formula, system, theory, remark, result
gaseous WF5(NCO), name: pentafluoro(isocyanato)tungsten, ωB97M-V//ωB97X-D3(BJ), not checked against measurements, vertical IP 12.33 eV; adiabatic ionisation energy 11.25 eV; vertical electron affinity 3.00 eV; EA (adiabatic) 3.45 eV; vertical electron detachment energy of the anion 4.01 eV
gaseous MoCp2(NH2), name: amidobis(cyclopentadienyl)molybdenum, r²SCAN-D4//ωB97X-D3(BJ), not checked against measurements, vertical IP 5.24 eV; adiabatic ionisation energy 5.18 eV; EA (adiabatic) 0.55 eV; vertical electron detachment energy of the anion 0.85 eV
gaseous Ni(OH)2, name: dihydroxonickel, r²SCAN-D4//ωB97X-D3(BJ), not checked against measurements, vertical IP 9.98 eV; adiabatic ionisation energy 9.71 eV; vertical electron affinity 1.33 eV; EA (adiabatic) 1.54 eV; vertical electron detachment energy of the anion 1.76 eV
gaseous Ti(OiPr)4, name: tetraisopropoxotitanium (TTIP), B2GP-PLYP-D3(BJ)//ωB97X-D3(BJ), not checked against measurements, vertical IP 9.16 eV; adiabatic ionisation energy 8.46 eV; EA (adiabatic) 0.24 eV; vertical electron detachment energy of the anion 1.00 eV
gaseous Fe(dmbd), "name: (2,3-dimethylbutadiene)iron", B2GP-PLYP-D3(BJ)//ωB97X-D3(BJ), not checked against measurements, vertical IP 6.56 eV; vertical electron affinity 0.32 eV
gaseous MoMeCl, name: chloro(methyl)molybdenum, B2GP-PLYP-D3(BJ)//ωB97X-D3(BJ), not checked against measurements, vertical IP 8.16 eV; adiabatic ionisation energy 8.01 eV; EA (adiabatic) 1.47 eV; vertical electron detachment energy of the anion 2.42 eV
gaseous Hf(NEtMe)2, name: bis(ethylmethylamido)hafnium, PBE0-D3(BJ)//ωB97X-D3(BJ), not checked against measurements, vertical IP 5.81 eV; adiabatic ionisation potential (AIP) for forming the rearranged cation 5.07 eV
gaseous GeCl2(NCMe), name: (acetonitrile)dichlorogermanium, ωB97M-V//ωB97X-D3(BJ), not checked against measurements, vertical IP 9.22 eV; adiabatic ionisation energy 8.43 eV; EA_ad (anion is a loosely bound fragment complex) 1.47 eV; VDE of the anion (dissociated into weakly bound fragments) 2.13 eV